near-interface O vacancy with incorporated H in the HfO2/Si(001) stack, 0.3 Å into the amorphous HfO2 from interface 1, the upper (001) face of Si against HfO2 / HSE (remark: one site in one model; the defect moves or rebonds away from this site; a nearby site is lower; the passivant doesn't stay bonded at the defect; includes a wider rearrangement of the stack; not checked against measurements) / binding energy (positive if bound) relative to interstitial H 6.9 Å into the amorphous HfO2 (Fermi level at the VBM of Si): 1.80 eV / binding energy (positive if bound) relative to interstitial H 6.9 Å into the amorphous HfO2 (Fermi level at mid-gap of Si): 0.67 eV
gaseous Al(tfac)3, tfac: trifluoroacetylacetonato / PBE0-D3(BJ) / dipole moment: 3.73 D / HOMO energy: -7.40 eV / calculated HOMO-LUMO gap: 5.07 eV / zero-point energy: 718.7 kJ/mol / standard entropy at 298 K: 818 J/(mol K) / harmonic wavenumber of the strongest infrared band: 1688 cm-1
parallel-plate capacitor of wurtzite-type Al0.67Sc0.33N(0001) with both Pt(111) plates grounded, 8 cation planes thick, ordered alloy with zigzag chains of the rarer cation, fcc Pt strained to fit the film, abrupt single-domain model, with 1/3 N removed for each outermost cation at its top interface / LDA on r²SCAN+rVV10 geometries (remark: not checked against measurements; a band edge may be pinned at the Fermi level) / difference between the polarities in the two interfaces' mean electron barrier (polarized up minus down): -0.88 eV
otherwise hydrogen-covered silicon (110) surface, reaction SiH2Cl2(g) → SiHCl2* + H* (dissociative adsorption) at two bonded surface atoms (bare Ge and bare Ge), 1.25 nm² cell / transition-state theory on HSE06-D3(BJ)//r²SCAN+rVV10 with a ωB97M-V cluster correction (remark: r2SCAN+rVV10 missed its lab check on barriers) / log10 of the rate of crossing the barrier in s⁻¹ (from the gas at 1 Torr, per free site, 400 °C): -1.8 / log10 of the rate of crossing the barrier in s⁻¹ (from the gas at 1 Torr, per free site, 600 °C): -1.1 / log10 of the rate of crossing the barrier in s⁻¹ (from the gas at 1 Torr, per free site, 800 °C): -0.6 / log10 of the rate of crossing the barrier in s⁻¹ (from the gas at 1 Torr, per free site, 1000 °C): -0.3 / log10 of the rate constant of crossing the barrier in s⁻¹ (from the adsorbed state, 400 °C): 5.8 / log10 of the rate constant of crossing the barrier in s⁻¹ (from the adsorbed state, 600 °C): 7.1
GaN constrained to the flat-layered hexagonal structure with Sc (16.7% of total cations) segregated to every second cation layer along [0001], stress-free, Ga40Sc8N48 cell / HSE06 on r²SCAN+rVV10 geometries (remark: not checked against measurements) / highest filled level relative to the wurtzite phase's (aligned at the anions): 0.77 eV / lowest empty level relative to the wurtzite phase's (aligned at the anions): -0.29 eV
the reaction SiHN(C(CH3)(NCH(CH3)2))(CH(CH3)2)* → iPr-amd* + SiH* on Cu(111), iPr-amd: N,N'-diisopropylacetamidinate / harmonic transition-state theory on rev-vdW-DF2 (remark: this method missed its lab check on barriers) / log10 of the forward rate constant in s⁻¹ (200 °C): 7.1 / log10 of the forward rate constant in s⁻¹ (300 °C): 8.1 / log10 of the forward rate constant in s⁻¹ (400 °C): 8.8 / log10 of the backward rate constant in s⁻¹ (300 °C, per site at unit coverages): 10.1
CH3OH adsorbed on Si-terminated t-WSi2(112) / RPBE//rev-vdW-DF2 (remark: the same calculation in rev-vdW-DF2 missed its lab check) / adsorption energy (negative if bound): -0.21 eV / formation energy (against CH4(g), H2O(g) and H2(g)): 1.08 eV
gas-phase reaction MoBr4 + H2 → MoHBr3 + HBr / transition-state theory on CCSD(T)//ωB97M-V (remark: not checked against measurements; oxidative addition wasn't searched) / log10 of the rate per molecule in s⁻¹ under 100 Pa of the co-reactant (200 °C): -8.6 / log10 of the rate per molecule in s⁻¹ under 100 Pa of the co-reactant (300 °C): -6.2 / log10 of the rate per molecule in s⁻¹ under 100 Pa of the co-reactant (400 °C): -4.5
underdense amorphous InGaZnO4 of density 4.75 g/cm³, O atom (bonded to 1 In, 1 Ga and 1 Zn; 3.65 Å from the defect) at interstitial H (charge -1; as H on metal; nearest metals Ga at 1.5 Å, Ga at 3.6 Å, Ga at 3.6 Å and Zn at 3.9 Å) / r²SCAN (remark: not checked against measurements; a learned potential made the glass; usually not the lowest form at this charge; without the cell's charged background, about 0.2 eV higher per unit of positive charge; with the core hole its sign may differ) / initial-state O 1s binding-energy shift (relative to its element's mean in the defect-free film): -0.55 eV / initial-state O 1s binding-energy shift (relative to the same atom without the defect): -0.07 eV
gas-phase dissociative ionization e⁻ + GeCl2(OEt) → GeCl(OEt)⁺ + Cl + 2 e⁻ / ωB97M-V//ωB97X-D3(BJ) (remark: not checked against measurements) / thermochemical threshold energy at 0 K: 11.34 eV
V_O–2H complex near the interface of a-SiO2 on a-InGaZnO4, 5.6 Å into the amorphous SiO2 from interface 1 / TASK (remark: one site in one model; one charge is only metastable; the same calculation in HSE06 missed its lab check) / transition level above valence band of amorphous InGaZnO4 (+2/+1): 3.48 eV / transition level above valence band of amorphous InGaZnO4 (+2/0): 2.88 eV
isolated H⁰–Co⁰ atom pair, lowest electronic state found, relative to the separate atoms / scalar-relativistic ωB97M-V (remark: not checked against measurements) / interaction energy (1.2 Å apart): -1.326 eV
Cu2O(100) slab with 5.6 bridge-bonded OH per nm² (native Cu oxide model), reaction O-H* + MoCl5 → O-MoCl4* + HCl at a full inhibitor layer of acetylacetone (enol) (bound by Hacac + OH* → C5H7O2* + H2O; 2.8 per nm²), less one molecule per cell,, 1.43 nm² cell, gas at 10 Pa / transition-state theory on optB88-vdW//r²SCAN+rVV10 (remark: not checked against measurements; an unconfirmed saddle; with estimated vibrations) / Arrhenius activation energy of the reaction from the adsorbed state (400 °C): 0.94 eV / log10 of the rate constant of the reaction from the adsorbed state in s⁻¹ (400 °C): 6.2 / log10 of the reaction probability per collision (400 °C): 0.0
HCOO adsorbed on the Ru(0001) surface precovered with 9.8 × 10^14 CO/cm², 1.02 nm² cell / rev-vdW-DF2 / net Bader charge on the adsorbate: -0.49 e / work function change on adsorption: -0.36 eV / highest harmonic wavenumber of the adsorbate: 3024 cm-1
Ir(111) surface with a 1/4 ML (2×2) oxygen overlayer in fcc hollow sites, B atom (bonded to 3 H, and to 3 Ir of the surface) of intact adsorbed BH3, coverage 0.98 per nm² / r²SCAN+rVV10 (remark: at best metastable, as a reacted form is lower) / shortest bond length B-H: 1.20 Å / longest bond length B-H: 1.38 Å / shortest bond length B-Ir (to the surface): 2.06 Å / longest bond length B-Ir (to the surface): 2.24 Å / height above the adsorbate-free surface's top heavy atom: 0.5 Å
the gas-phase dissociative electron attachment e⁻ + (CH2SiH3)2 → SiH3CHCH2SiH3 + H⁻, parent molecule: 1,4-disilabutane / PBE0-D3(BJ)//ωB97X-D3(BJ) (remark: not checked against measurements) / thermochemical threshold energy at 0 K: 3.27 eV
3C-carborundum (F-43m), Ba_Si defect, charge +2, 4 unpaired electrons, no free-carrier scattering, 1e20 defects/cm³ / r²SCAN + T-matrix and Boltzmann transport (remark: this method missed its lab check on dopants that give free carriers; the defect's scattering is probably a little low; leaves out scattering by the defect's spin or reorientation; may not be converged in the phonon mesh) / reduction of the lattice thermal conductivity at 300 K: 66 % / added thermal resistivity at 300 K: 3.8 m K/kW
isolated Ne⁰–Sb⁰ atom pair, lowest electronic state found, relative to the separate atoms / scalar-relativistic MP2 (remark: not checked against measurements) / interaction energy (1.8 Å apart): 4.304 eV / interaction energy (2 Å apart): 2.574 eV / interaction energy (2.2 Å apart): 1.444 eV / interaction energy (2.4 Å apart): 0.799 eV / interaction energy (2.6 Å apart): 0.434 eV / interaction energy (2.8 Å apart): 0.230 eV
clean TiN(100), reaction triazole → C2H2N3* + H* (by N-H scission, on the surface's metal atoms; triazole = 1,2,4-triazole), 1.16 nm² cell / r²SCAN+rVV10 (remark: this method missed its lab check on barriers) / activation barrier (from the adsorbed state): 1.02 eV / transition-state energy (relative to the separated reactants): -0.13 eV
elementary step CH3N(C)CH2CNCH2* + * → CH3N(C)CH2CNCH* + H* on Co(0001) / RPBE//rev-vdW-DF2 (remark: not checked against measurements) / reaction energy (each species adsorbed separately): 0.01 eV
an isolated pair of neutral V and In atoms, lowest electronic state found, relative to the separate atoms / scalar-relativistic CCSD(T) (remark: not checked against measurements) / interaction energy (0.3 Å apart): 7406.1 eV / interaction energy (0.35 Å apart): 4986.1 eV / interaction energy (0.4 Å apart): 3488.3 eV / interaction energy (0.45 Å apart): 2520.5 eV / interaction energy (0.5 Å apart): 1872.8 eV / interaction energy (0.6 Å apart): 1037.8 eV
aqueous conversion of [VCl2(OH)(H2O)3] (octahedral, triplet) to [VCl2(OH)(H2O)2] (trigonal bipyramidal, triplet), balanced by liquid water / LC-ωPBE-D3(BJ)/SMD//B3LYP-D4 with no outer waters (remark: not checked against measurements) / standard Gibbs energy change at 25 °C: 10.8 kJ/mol
gas-phase dissociation GaCl(NEtMe) → Ga(NEtMe) + Cl / PBE0-D3(BJ)//ωB97X-D3(BJ) (remark: not checked against measurements) / bond dissociation energy at 0 K: 2.55 eV
SiCl/Ni(111), 0.85 nm² cell / RPBE//rev-vdW-DF2 (remark: not checked against measurements) / mean formation energy per adsorbate (9.4 per nm², against SiH4(g), HCl(g) and H2(g)): -1.19 eV / mean formation energy per adsorbate (10.6 per nm², against SiH4(g), HCl(g) and H2(g)): -1.00 eV
bare W(110) surface, reaction Mo(CO)6 → Mo(CO)5* + CO* at a full inhibitor layer of 1,3-dimethylimidazol-2-ylidene (bound by IMe → C5H7N2* + ½ H2; 3.4 per nm²), 1.48 nm² cell / optB88-vdW//r²SCAN+rVV10 (remark: not checked against measurements; other bonds change too) / reaction energy (from the separated reactants to the adsorbed products): -2.54 eV
amorphous In-Ga-Zn oxide (In:Ga:Zn = 5:1:3), Ga atom (bonded to 5 O; 2.60 Å from the defect) at an O vacancy (charge 0; the missing O was bonded to 3 In and 1 Ga; nearest metals In at 2.0 Å, In at 2.1 Å, In at 2.3 Å, Ga at 2.6 Å and In at 3.5 Å) / HSE06 on r²SCAN geometries (remark: such values missed their lab check; a learned potential made the glass; it may ionize in a larger cell) / quadrupole coupling C_Q of ⁷¹Ga: 25.0 MHz
platinum dialuminide (Fm-3m), O_i defect, most stable site, O next to 2 Al and 1 Pt, O taken from O2 gas / r²SCAN+rVV10 on rescaled r²SCAN geometries (remark: not checked against measurements; a lower, broken-up form of the interstitial isn't counted) / solution energy (without zero-point energy): -1.77 eV / solution energy (with zero-point energy from r2SCAN): -1.74 eV
gaseous RuI(CO)3⁻, singlet, anion of: tricarbonyliodoruthenium / ωB97X-D3(BJ) / Ru-I distance: 2.682 Å / shortest Ru-C distance (center to ligand): 1.828 Å / longest Ru-C distance (center to ligand): 1.899 Å / smallest C-Ru-C angle: 90 degrees / largest C-Ru-C angle: 144 degrees / smallest C-Ru-I angle: 93 degrees
formation of CH3* and adsorbed atomic carbon from CH3C* on Ru/Si-terminated RuSi(110) (structure type CsCl) / RPBE//rev-vdW-DF2 / activation barrier from the adsorbed reactant: 1.86 eV
amorphous GaZnO_x (Ga/Zn = 1/2), Zn atom (bonded to 5 O; 2.59 Å from the defect) at an O vacancy (charge +2; the missing O was bonded to 4 Zn; nearest metals Zn at 2.2 Å, Zn at 2.6 Å, Zn at 3.0 Å, Ga at 3.1 Å and Zn at 3.2 Å) / HSE06 on r²SCAN geometries (remark: such values missed their lab check; a learned potential made the glass) / quadrupole coupling C_Q of ⁶⁷Zn: 23.5 MHz
CH3 on the Si-terminated (021) facet of TiSi2 in the C49 structure (axis convention a < c < b) / detailed balance with unit sticking on rev-vdW-DF2 (remark: this method missed its lab check on binding energies) / log10 of the desorption rate constant in s⁻¹ (200 °C): -11.0 / log10 of the desorption rate constant in s⁻¹ (300 °C): -6.2 / log10 of the desorption rate constant in s⁻¹ (400 °C): -2.9
CsTe2O6 (Fd-3m), r2SCAN structure / LAK (remark: its Fermi surface is small, so slight doping could change this greatly) / product ρλ of resistivity and mean free path (constant mean free path): 165 ×10⁻¹⁶ Ω m²